First-principles data

formula & system & theory & remark & mixing enthalpy ΔH_mix with respect to GaTe and GaSe in the same 2D structure [meV per atom] \\
\hline
Ga3Te2Se & sheet & DFT-LDA & doubtful: it includes the strain energy of another functional's geometry & 8.585 \\
Ga6TeSe5 & 2D sheet & HSE06+D3(BJ) & doubtful: it includes the strain energy of another functional's geometry & 6.939 \\
Ga2TeSe & 2D sheet & HSE06+D3(BJ) & doubtful: it includes the strain energy of another functional's geometry & 13.58 \\